First-principles data

* C9H7IN2O (space group P-1): r2SCAN+rVV10 abs(CQ) for I 1814 MHz, highest zero-field quadrupole resonance frequency of the I nuclei 544 MHz